We ran r²SCAN on Ti2Co2Ir2ZnAl (P-4m2) and found that its volume is 13 Å³ per atom. We ran r2SCAN+rVV10 on InCl5 (P2/m) and found that its volume is 27 Å³ per atom. When K4Os2O9 (C2) is calculated with r²SCAN, the volume is 17 Å³ per atom. When C13H13Cl4N2OSb (P-1) is calculated with r2SCAN+rVV10, the volume is 12 Å³ per atom. We ran r2SCAN+U+rVV10 on CsBiVCl6 (P312) and found that its volume is 34 Å³ per atom. We ran r²SCAN on Na2Sn(PO4)2 (P-3) and found that its volume is 13 Å³ per atom. We ran r²SCAN on CaYAu2 (P4/mmm) and found that its volume is 23 Å³ per atom. When Ra2NpPuO6 (Fm-3m) is calculated with r²SCAN, the volume is 18 Å³ per atom.